DFT results

Compound	Symmetry	Functional	Remark	Result
VOCl2Br	C2/m, No. 12	HSE06+D3(BJ)	doubtful	harmonic average of the effective mass of holes over crystal directions 1.193 m₀
MgCuP	P4/nmm, No. 129	OFR2	doubtful: the gap is so narrow that the bands may be inverted	harmonic average of the effective mass of holes over crystal directions 0.167 m₀
CsBaCO3F	P-6m2	DFT-LDA	doubtful	harmonic average of the effective mass of holes over crystal directions 4.498 m₀
MoWS6	P4/n, No. 85	r²SCAN	doubtful: it relaxed to a cell whose proportions differ from the given one's by over 8%	harmonic average of the effective mass of holes over crystal directions 2.423 m₀
ScHfNbO6	P-31c	GGA-PBEsol	-	harmonic average of the effective mass of holes over crystal directions 1.088 m₀; G_VRH 86.71 GPa; Hill Young's modulus EH 223.3 GPa; stiffness matrix element C11 348.2 GPa; stiffness matrix element C12 163.8 GPa
CuAgZnGeS4	I-4, No. 82	GGA-PBEsol	-	harmonic average of the effective mass of holes over crystal directions 0.205 m₀; G_VRH 27.51 GPa; Hill Young's modulus EH 73.84 GPa; stiffness matrix element C11 99.65 GPa; stiffness matrix element C12 65.74 GPa
ZnCd5Se2Te4	P3m1, No. 156	r²SCAN	-	harmonic average of the effective mass of holes over crystal directions 0.276 m₀
GeHfO4	Cmmm, No. 65	TASK	-	harmonic average of the effective mass of holes over crystal directions 1.676 m₀
K2GeH6	P-3m1, No. 164	GGA-PBEsol	-	harmonic average of the effective mass of holes over crystal directions 0.680 m₀; G_VRH 14.71 GPa; Hill Young's modulus EH 35.80 GPa; stiffness matrix element C11 52.35 GPa; stiffness matrix element C12 12.59 GPa
PbSc2GeO6	R3	GGA-PBEsol	-	harmonic average of the effective mass of holes over crystal directions 2.514 m₀; G_VRH 60.20 GPa; Hill Young's modulus EH 159.9 GPa; stiffness matrix element C11 262.8 GPa; stiffness matrix element C12 128.3 GPa
CsRb4I4Cl	Immm, No. 71	r2SCAN+D3(BJ)-ATM	-	harmonic average of the effective mass of holes over crystal directions 1.354 m₀; ΔH_mix relative to CsRb4I5 (Immm) and CsRb4Cl5 (Immm) 12.61 meV atom⁻¹
Mg3ZnS4	R-3m, No. 166	r²SCAN	-	harmonic average of the effective mass of holes over crystal directions 0.968 m₀